Computed values

Formula & Case & Method & Remark & C_Q (e²qQ/h) of ¹⁷O [MHz] \\
\hline
amorphous InGaZnO4 of low density (4.75 g/cm³) & O atom (bonded to 1 In, 1 Ga and 1 Zn at 1.83 to 2.10 Å), defect-free, quenched sample 4 & r2SCAN with semicore states & such values missed their lab check; a learned potential made the glass & 5.55 \\